Computed values

* 4H-SiC, interstitial tungsten, 4H polytype, charge +1, spin 1/2, about C3v symmetry, nucleus: C with 4 Si at 1.88 to 2.00 Å and 1 W at 2.31 Å, 2.31 Å from the atom with the most spin, mean of 3 alike: HSE06 hybrid DFT ¹³C Fermi contact term a -5.46 MHz, ¹³C anisotropic hyperfine parameter b (A∥ = a + 2b) 0.31 MHz, ∫(ρ↑ − ρ↓) dV over the atom's Voronoi cell 0.008 electrons, atomic s spin population ρs (PAW sphere) -0.001 electrons, Np↑ − Np↓ in the atom's PAW sphere -0.004 electrons
* C (Fd-3m), interstitial H, charge 0, spin 1/2, about D3d symmetry, nucleus: C with 4 C at 1.48 to 1.55 Å, 1.48 Å from the atom with the most spin, mean of 6 alike: PBEsol on HSE06 geometries ¹³C Fermi contact term a -10.3 MHz, ¹³C anisotropic hyperfine parameter b (A∥ = a + 2b) 0.88 MHz, ∫(ρ↑ − ρ↓) dV over the atom's Voronoi cell 0.001 electrons
* diamond cubic Si (Fd-3m, no. 227), carbon–carbon defect pair (C_Si–C_i), charge -1, spin 1/2, about C2v symmetry, nucleus: C with 1 C at 1.44 Å and 2 Si at 1.85 Å, part of the defect, 1.44 Å from the atom with the most spin: PBEsol on HSE06 geometries ¹³C Fermi contact term a -12.8 MHz, ¹³C anisotropic hyperfine parameter b (A∥ = a + 2b) 1.66 MHz, ∫(ρ↑ − ρ↓) dV over the atom's Voronoi cell 0.029 electrons
* quartz (SiO2) (P3221, no. 154), carbon–gallium defect pair (C_O–Ga_Si), charge -1, spin 1, about C1 symmetry, nucleus: C with 1 Si at 1.77 Å and 1 Ga at 1.89 Å, part of the defect and with the most spin: PBEsol on HSE06 geometries ¹³C Fermi contact term a 96.7 MHz, ¹³C anisotropic hyperfine parameter b (A∥ = a + 2b) -34.8 MHz, ∫(ρ↑ − ρ↓) dV over the atom's Voronoi cell 1.649 electrons
* α-Al2O3, carbon–nitrogen defect pair (C_Al–N_O), charge +1, spin 1/2, about C1 symmetry, nucleus: C with 2 O at 1.31 Å and 1 N at 1.33 Å, part of the defect, 1.33 Å from the atom with the most spin: HSE06 hybrid DFT (remark: this charge is never the stable one) ¹³C Fermi contact term a -26.1 MHz, ¹³C anisotropic hyperfine parameter b (A∥ = a + 2b) 2.16 MHz, ∫(ρ↑ − ρ↓) dV over the atom's Voronoi cell 0.010 electrons, atomic s spin population ρs (PAW sphere) -0.004 electrons, Np↑ − Np↓ in the atom's PAW sphere -0.005 electrons
* wurtzite AlN (P63mc), C on N's site next to interstitial H, charge +1, spin 1/2, about Cs symmetry, nucleus: C with 1 H at 1.10 Å and 4 Al at 2.00 to 2.22 Å, part of the defect and with the most spin: PBEsol on HSE06 geometries ¹³C Fermi contact term a 29.4 MHz, ¹³C anisotropic hyperfine parameter b (A∥ = a + 2b) 42.0 MHz, ∫(ρ↑ − ρ↓) dV over the atom's Voronoi cell 0.426 electrons